Compound & Space group & Case & measured & Theory & Remark & Result \\
\hline
NaCdPO4 & I-4 & -3% biaxial strain in the (100) plane & - & rVV10 & - & calculated E_gap 2.93 eV \\
Zn₂SiO₄ phase II & - & under an applied pressure of 9 GPa & Zn2SiO4 (rhombohedral, R-3) at ambient pressure: size of the birefringence = 0.02; Zn2SiO4 (willemite, R-3) at ambient pressure: refractive index = 1.69 (at 589 nm, single value) & r²SCAN & - & lowest optical phonon frequency at Γ (imaginary shown as negative) 83.25 cm-1; one-third of the trace of the high-frequency dielectric tensor 3.213; n_avg (long-wavelength limit, mean over directions) 1.793; Δn (n_e − n_o) -0.020 \\
tetragonal Bi₂O₂Te & I4/mmm & uniaxially strained by +2% along [001] & - & HSE06 & without LO-TO splitting & maximum zone-center phonon frequency (no LO-TO splitting) 401 cm-1 \\
rhombohedral ordered In₀.₈Ga₀.₂P₀.₂Sb₀.₈ & R3m & - & - & PBEsol & without LO-TO splitting & maximum zone-center phonon frequency (no LO-TO splitting) 294 cm-1 \\
orthorhombic ordered YPd₂Al₀.₅Ga₁.₅ & Amm2 & - & - & HSE06 & - & formation energy per atom -0.94 eV atom⁻¹ \\
monoclinic SbNTe & P2₁/c & biaxial ε_∥ = +1%, (001) plane & - & GW (G0W0@r²SCAN) & doubtful: the cells may differ in a second way, such as a distortion that only some of them made, so their differences needn't come from the stated change & calculated smallest valence-to-conduction band gap at the same k-point 1.723 eV \\
tetragonal Zr₇Mo & P4/mmm & - & - & PET-OMat-S (machine-learned potential) & - & lowest optical phonon frequency at Γ (imaginary shown as negative) -45.89 cm-1 \\
tetragonal ordered Cs₀.₅Na₀.₅MgSb₀.₂₅As₀.₇₅ & I4mm & - & - & PBEsol & - & calculated smallest valence-to-conduction band gap at the same k-point 0.956 eV \\
B2NP & P-4m2 & at 6 GPa & - & PBEsol & without LO-TO splitting & maximum zone-center phonon frequency (no LO-TO splitting) 933 cm-1 \\
VCrPt4 & Pmmm & - & - & r²SCAN & doubtful & mean density of states in a window of roughly ±0.4 eV centred on E_F 0.763 states/eV per atom; spin polarization P close to the Fermi level 14.75 %; max. Γ phonon freq. (computed cell) 275.9 cm-1; largest local magnetic moment (spin contribution) 2.807 μ_B \\
tetragonal ordered Hf₀.₂₅Zr₀.₅Ti₀.₂₅O₂ & P4̄2m & biaxial ε_∥ = +0.5%, (100) plane & - & optB86b-vdW & - & calculated E_gap 3.41 eV \\
rhombohedral YPdZn₄ & R3m & - & - & LAK & doubtful: it includes the strain energy of another functional's geometry & formation energy per atom -0.35 eV atom⁻¹ \\
monoclinic La₂ScZrP₄ & P2/m & same cell size and shape as Y₂ScZrP₄ & - & rev-vdW-DF2 & - & mean density of states in a window of roughly ±0.2 eV centred on E_F 0.242 states/eV per atom \\
hexagonal Na₂AuCuTe₂ & P6̄m2 & - & - & PBEsol & - & bulk modulus B 36 GPa \\
tetragonal LaAu₂ZnGa & I4̄m2 & - & - & r²SCAN & - & ρλ along the c-axis 20.24 10⁻¹⁶ Ω m² \\
monoclinic ordered Hf₀.₅Ti₀.₅Te₃ & Pm & - & - & r²SCAN+D3(BJ) & - & lowest optical phonon frequency at Γ (imaginary shown as negative) 35.30 cm-1 \\